Calculations on near-interfacial V_O defect containing 2 added H atoms, a-Al2O3 on a-SiO2 (2.6 Å into the amorphous Al2O3 from interface 1) with TASK (remark: one site in one model; the passivant doesn't stay bonded at the defect; includes a wider rearrangement of the stack; the same calculation in HSE06 missed its lab check) yield an E(+2/0) − EV, with EV of amorphous Al2O3 of 2.71 eV.